Compound  Symmetry  Functional  Result
monoclinic BaSr7Ca4 intermetallic  Cm  DFT (r2SCAN)  barium 5p occupation number per atom 6.0; occupied Ba 5p band center relative to the Fermi level -14.62 eV
orthorhombic YBi3V4O16 (yttrium bismuth vanadium oxide)  C222  DFT (r2SCAN)  yttrium 4d occupation number per atom 1.1; centroid of the occupied Y 4d PDOS (E_VBM = 0) -2.94 eV; bismuth 6s occupation number per atom 1.8; centroid of the occupied Bi 6s PDOS (E_VBM = 0) -7.54 eV; bismuth 6p occupation number per atom 1.1; centroid of the occupied Bi 6p PDOS (E_VBM = 0) -4.10 eV
monoclinic Ba3PaV2O9 (barium protactinium vanadium oxide)  Cm  r2SCAN+U  barium 5p occupation number per atom 5.9; centroid of the occupied Ba 5p PDOS (E_VBM = 0) -12.27 eV; protactinium 6d occupation number per atom 1.7; centroid of the occupied Pa 6d PDOS (E_VBM = 0) -4.49 eV; protactinium 5f occupation number per atom 1.6; centroid of the occupied Pa 5f PDOS (E_VBM = 0) -3.44 eV
CsAu2AsS4  I222  r2SCAN+rVV10  cesium 5p occupation number per atom 6.0; centroid of the occupied Cs 5p PDOS (E_VBM = 0) -7.66 eV; gold 5d occupation number per atom 9.6; centroid of the occupied Au 5d PDOS (E_VBM = 0) -3.02 eV; arsenic 4s occupation number per atom 1.4; centroid of the occupied As 4s PDOS (E_VBM = 0) -13.14 eV
orthorhombic AlMn2O7Sr2Y  Ima2  r2SCAN+U  oxygen 2p occupation number per atom 5.2; centroid of the occupied O 2p PDOS (E_VBM = 0) -4.15 eV
monoclinic Sr2YSnO6 (strontium yttrium tin oxide)  P21/c  DFT (r2SCAN)  oxygen 2p occupation number per atom 5.1; occupied O 2p band center relative to the Fermi level -1.37 eV
K2CoPt2S4  C2/m  DFT (r2SCAN)  sulfur 3p occupation number per atom 4.7; centroid of the occupied S 3p PDOS (E_VBM = 0) -4.16 eV
tetragonal PrCu2Ge2 (praseodymium copper germanide)  I4/mmm  DFT (r2SCAN)  praseodymium 5d occupation number per atom 2.3; occupied Pr 5d band center relative to the Fermi level -2.67 eV; copper 3d occupation number per atom 9.7; occupied Cu 3d band center relative to the Fermi level -3.49 eV; germanium 4s occupation number per atom 1.4; occupied Ge 4s band center relative to the Fermi level -9.11 eV
mitrofanovite Pt3Te4  -  r2SCAN+rVV10  platinum 5d occupation number per atom 8.9; occupied Pt 5d band center relative to the Fermi level -3.72 eV; tellurium 5s occupation number per atom 1.9; occupied Te 5s band center relative to the Fermi level -11.83 eV; tellurium 5p occupation number per atom 4.1; occupied Te 5p band center relative to the Fermi level -3.74 eV
V12MnGa3  Pmmm  DFT (r2SCAN)  vanadium 3d occupation number per atom 4.0; occupied V 3d band center relative to the Fermi level -1.56 eV; manganese 3d occupation number per atom 5.8; occupied Mn 3d band center relative to the Fermi level -2.39 eV; gallium 4s occupation number per atom 1.2; occupied Ga 4s band center relative to the Fermi level -7.34 eV
C10H14Cl4N4Zn  C2/c  r2SCAN+rVV10  zinc 3d occupation number per atom 10; centroid of the occupied Zn 3d PDOS (E_VBM = 0) -5.33 eV; carbon 2p occupation number per atom 2.8; centroid of the occupied C 2p PDOS (E_VBM = 0) -5.32 eV; nitrogen 2p occupation number per atom 3.9; centroid of the occupied N 2p PDOS (E_VBM = 0) -6.33 eV
BiAlRuO6  P42nm  DFT (r2SCAN)  ruthenium 4d occupation number per atom 5.8; centroid of the occupied Ru 4d PDOS (E_VBM = 0) -3.54 eV; oxygen 2p occupation number per atom 4.9; centroid of the occupied O 2p PDOS (E_VBM = 0) -3.79 eV
tetragonal CrRu5Al4 intermetallic  P4/mmm  DFT (r2SCAN)  chromium 3d occupation number per atom 4.9; occupied Cr 3d band center relative to the Fermi level -2.40 eV; ruthenium 4d occupation number per atom 7.5; occupied Ru 4d band center relative to the Fermi level -2.35 eV; aluminum 3p occupation number per atom 2.0; occupied Al 3p band center relative to the Fermi level -3.73 eV
monoclinic PS4Sc  P21/c  r2SCAN+rVV10  scandium 3d occupation number per atom 1.6; phosphorus 3p occupation number per atom 2.8; sulfur 3p occupation number per atom 4.6; centroid of the occupied S 3p PDOS (E_VBM = 0) -2.45 eV
tetragonal Co3Ga2Al intermetallic  P4/mmm  DFT (r2SCAN)  aluminum 3p occupation number per atom 2.3; occupied Al 3p band center relative to the Fermi level -4.39 eV
rhombohedral Rb3K2AuSb2 (rubidium potassium gold antimonide)  R-3m  r2SCAN+rVV10  antimony 5s occupation number per atom 1.8; centroid of the occupied Sb 5s PDOS (E_VBM = 0) -8.13 eV; antimony 5p occupation number per atom 4.6; centroid of the occupied Sb 5p PDOS (E_VBM = 0) -0.90 eV
Ti3PdO  I4/mcm  DFT (r2SCAN)  titanium 3d occupation number per atom 2.8; occupied Ti 3d band center relative to the Fermi level -1.88 eV; palladium 4d occupation number per atom 9.2; occupied Pd 4d band center relative to the Fermi level -3.90 eV; oxygen 2p occupation number per atom 4.9; occupied O 2p band center relative to the Fermi level -7.97 eV
monoclinic C12H9Cl2N5OZn2  C2/c  r2SCAN+rVV10  zinc 3d occupation number per atom 9.9; centroid of the occupied Zn 3d PDOS (E_VBM = 0) -4.48 eV; carbon 2p occupation number per atom 2.7; centroid of the occupied C 2p PDOS (E_VBM = 0) -4.97 eV; oxygen 2p occupation number per atom 5.3; centroid of the occupied O 2p PDOS (E_VBM = 0) -2.64 eV
orthorhombic Zn2MnBr6 (zinc manganese bromide)  Ibam  r2SCAN+U+rVV10  zinc 3d occupation number per atom 10; centroid of the occupied Zn 3d PDOS (E_VBM = 0) -5.62 eV; manganese 3d occupation number per atom 5.2; centroid of the occupied Mn 3d PDOS (E_VBM = 0) -2.85 eV; bromine 4p occupation number per atom 5.6; centroid of the occupied Br 4p PDOS (E_VBM = 0) -1.62 eV
CsSnPO4  Pnma  DFT (r2SCAN)  phosphorus 3p occupation number per atom 1.1; centroid of the occupied P 3p PDOS (E_VBM = 0) -5.65 eV; oxygen 2p occupation number per atom 5.0; centroid of the occupied O 2p PDOS (E_VBM = 0) -3.43 eV
hexagonal LaInO3 (lanthanum indium oxide)  P63/mmc  DFT (r2SCAN)  lanthanum 5d occupation number per atom 1.1; centroid of the occupied La 5d PDOS (E_VBM = 0) -1.84 eV; lanthanum 4f occupation number per atom 0.2; centroid of the occupied La 4f PDOS (E_VBM = 0) -0.83 eV; indium 5s occupation number per atom 0.6; centroid of the occupied In 5s PDOS (E_VBM = 0) -4.13 eV
monoclinic Pd4GaBi5 intermetallic  C2/m  DFT (r2SCAN)  palladium 4d occupation number per atom 9.3; occupied Pd 4d band center relative to the Fermi level -3.39 eV; gallium 4s occupation number per atom 1.2; occupied Ga 4s band center relative to the Fermi level -6.96 eV; gallium 4p occupation number per atom 2.1; bismuth 6s occupation number per atom 1.9
Zr4ON3  Cmmm  DFT (r2SCAN)  zirconium 4d occupation number per atom 2.5; occupied Zr 4d band center relative to the Fermi level -4.19 eV; oxygen 2p occupation number per atom 5.0; occupied O 2p band center relative to the Fermi level -7.09 eV; nitrogen 2p occupation number per atom 4.1; occupied N 2p band center relative to the Fermi level -5.63 eV
orthorhombic LiGaCl3 (lithium gallium chloride)  Pnma  DFT (r2SCAN)  gallium 4s occupation number per atom 1.0; centroid of the occupied Ga 4s PDOS (E_VBM = 0) -6.00 eV; gallium 4p occupation number per atom 1.6; chlorine 3p occupation number per atom 5.5; centroid of the occupied Cl 3p PDOS (E_VBM = 0) -2.21 eV